Simulation summary

CH2NH2* dissociating to CHNH2* + H* on Al/Cu-terminated θ-CuAl2(101)
functional: r2SCAN+rVV10//rev-vdW-DF2
remark: the same calculation in rev-vdW-DF2 missed its lab check
activation energy (Ea) relative to the adsorbed reactant state: 1.26 eV

CH3C(CH)CH3* dissociation to CH3C(C)CH3* + H* on the RuAl(110) surface exposing both Al and Ru
functional: optB88-vdW//rev-vdW-DF2
remark: the same calculation in rev-vdW-DF2 missed its lab check
activation energy (Ea) relative to the adsorbed reactant state: 0.32 eV

reaction Hf(N(CH3)2)* → Hf(CH3NCH2)* + H* on Si-terminated HfSi(210) (axes b < c < a)
functional: RPBE//rev-vdW-DF2
remark: the barrier may be too low, as DFT didn't follow the whole path
activation energy (Ea) relative to the adsorbed reactant state: 0.59 eV

Al(C5H5)Cl2* → AlCl2* + C5H5* over Al/Rh-terminated RhAl(110)
functional: rev-vdW-DF2
remark: this method missed its lab check; an adsorbate's ring lies on the surface, and has nearly left its metal
activation energy (Ea) relative to the adsorbed reactant state: 0.32 eV